Calculated properties

crystal, case, functional, remark, result
amorphous In-Ga oxide (In:Ga = 1:5), "Ga atom (bonded to 4 O at 1.82 to 1.90 Å) (the lower in coupling of 2 such), defect-free, quenched sample 7", LAK on r²SCAN geometries, such values missed their lab check; a learned potential made the glass, gallium-71 quadrupolar coupling C_Q 21.8 MHz
amorphous Ga-Zn oxide (Ga:Zn = 5:1), "Ga atom (bonded to 4 O at 1.80 to 1.85 Å), defect-free, quenched sample 7", LAK on r²SCAN geometries, such values missed their lab check; a learned potential made the glass, gallium-71 quadrupolar coupling C_Q 13.1 MHz
amorphous In-Ga mixed oxide with a molar In-to-Ga ratio of 1:2, "Ga atom (with a share of the trapped electrons; neighbours O at 1.89, 1.93 and 1.96 Å; nearest metal Ga at 2.63 Å; 1.49 Å from the defect) at an O vacancy (charge 0; the missing O was bonded to 3 Ga; nearest metals Ga at 1.5 Å, Ga at 1.5 Å, Ga at 2.4 Å, Ga at 3.0 Å and Ga at 3.0 Å)", HSE06 on r²SCAN geometries, such values missed their lab check; a learned potential made the glass, gallium-71 quadrupolar coupling C_Q 11.0 MHz; quadrupolar asymmetry 0.08